Calculated properties

F-43m AlP(110) on Fd-3m Si(110) / hybrid DFT (HSE06) (remark: this method missed its lab check) / conduction band offset E_c(AlP) − E_c(Si): 0.03 eV